DFT results

silicon (001) (clean, 2x1 reconstruction), band of the scissor of AsH2 bonded to Si (one mode per cell) at the reacting site after the step AsH3(g) → AsH2* + H* (at the two atoms of one dimer (bare Si and bare Sn)), 2.4 nm² surface cell
functional: rev-vdW-DF2
remark: not checked against measurements; the product may have lower forms
absolute IR intensity A per cell (E-field perpendicular to the surface): 0.2 km/mol

Sn-substituted InN (P63mc, In-site dopant fraction 2.78%, dopant density 8.9×10²⁰ cm⁻³), periodically doped with neutral impurities, r2SCAN cell parameters from before doping
functional: r2SCAN
remark: the same calculation in HSE06 missed its lab check
spin–orbit coupling (SOC) correction to the optical mass for rigid-band filling of the pure host to the same electron density: 0.0 %

the reaction CH2CHCH* + O* → CHCHCH* + OH* on Ir(100)
functional: harmonic transition-state theory on RPBE//rev-vdW-DF2
log10 of the forward rate constant in s⁻¹ at 200 °C, per site at unit coverages: 2.8
log10 of the forward rate constant in s⁻¹ at 300 °C, per site at unit coverages: 4.6
log10 of the forward rate constant in s⁻¹ at 400 °C, per site at unit coverages: 5.9
log10 of the backward rate constant in site⁻¹ s⁻¹ at 300 °C and unit coverages: -0.3

monoclinic HfO2 (space group P21/c), S on O's site next to a vacancy of O, on the O site with 3 Hf neighbours at a mean 2.08 Å and the O site with 3 Hf neighbours at a mean 2.08 Å, net spin 1 μB at charge +3 and 0 μB at charge +2, in a metastable form at charge +2
functional: r2SCAN
remark: it has rearranged away from the named sites; one charge is never the lowest (negative U); such energies were too low in their lab check
vertical emission energy for radiative capture of an electron by the defect in charge state +3: 3.04 eV

reaction Pt(CH3)3(Cp)* → Pt(CH2)(CH3)2(Cp)* + H* on Si-terminated PtSi(011) (axes b < a < c) precovered with 17.7 Pt per nm², supercell area of 1.58 nm²
functional: RPBE//rev-vdW-DF2
remark: the barrier may be far too high, as the path may not begin at the reactant's lowest pose
apparent activation energy relative to the gas-phase reactant: 0.57 eV

rock-salt MgO, pair made of a nitrogen-for-oxygen substitution and a nitrogen-for-oxygen substitution (N_O–N_O), charge +3, spin 1/2, about C2v symmetry, nucleus: Mg with 4 O at 1.89 to 2.11 Å and 2 N at 1.98 to 2.54 Å, 2.54 Å from the atom with the most spin, mean of 2 alike
functional: HSE06
remark: the isotropic part lacks core polarization
²⁵Mg A-tensor eigenvalue closest to zero: -11.0 MHz
principal value of A(²⁵Mg) with the second-largest magnitude: -11.1 MHz
largest-magnitude ²⁵Mg A-tensor eigenvalue: -15.9 MHz

an extra Be atom in amorphous Cu50Ta50, relaxed from the largest voids, mean over sites
functional: r2SCAN
remark: this method missed its lab check; a learned potential made the glass; single hops understate the barrier to diffusion
activation energy of the lowest-barrier elementary jump: 0.72 eV

amorphous GaZnO_x (Ga/Zn = 1/2), Ga atom (with a share of the trapped electrons; neighbours O at 1.84, 1.91 and 1.94 Å; nearest metal Ga at 2.47 Å; 2.56 Å from the defect) at interstitial H (charge -1; as a hydroxyl; nearest metals Zn at 2.4 Å, Zn at 2.5 Å, Ga at 2.6 Å, Zn at 2.7 Å and Ga at 3.2 Å)
functional: r2SCAN
remark: a learned potential made the glass; the structure isn't a minimum in HSE06; metals trap two of the electrons, and in HSE06 such forms are almost never as stable as charge +1; includes a lasting rearrangement of the glass
additional s electron count in the atom's sphere compared with its defect-free value: 0.07